Calculated properties

K2LaScNb4O12 in I4/mmm, #139
functional: DFT-r2SCAN
remark: doubtful: the cell and its end members may not have kept one structure
energy relative to the composition-weighted average of KLaNb2O6 and KScNb2O6 in their P4/mmm forms: -0.058 meV/atom